## orthorhombic N₂OSi₂ in Cmc2₁, orthorhombic, oxygen divacancy (VO–VO)
HSE06 results
transition level above valence band (+2/0): 1.29 eV
transition level below conduction band (+2/0): 5.32 eV
transition level above valence band (0/-1): 5.21 eV
transition level below conduction band (0/-1): 1.39 eV
transition level above valence band (-1/-2): 5.92 eV
transition level below conduction band (-1/-2): 0.68 eV

## wurtzite-stannite Cu₂MgS₄Si, Cu antisite on the Mg site (CuMg)
r2SCAN with HSE06 band edges results
transition level above valence band (0/-1): 0.19 eV
transition level below conduction band (0/-1): 2.87 eV